{"compound": "aqueous GeH(OH)2-SiH3 + HF2⁻ reaction (Ge–Si cleavage, SiGe cluster model)", "system": "adduct-free direct pathway, 1 M etchant, 3 added explicit waters", "method": "B3LYP-D4/C-PCM", "remark": "this method missed its lab check; ωB97M-V's barriers for Ge and SiGe are far above those from measured etch rates", "Gibbs energy rise at 25 °C (between the two points that set ωB97M-V's barrier) [kJ/mol]": 160.6}